Calculated properties

MgZr4 [I4/m] / r2SCAN / size of the Zr NMR quadrupolar coupling CQ: 9.97 MHz / maximum zirconium nuclear quadrupole resonance (NQR) frequency: 2.93 MHz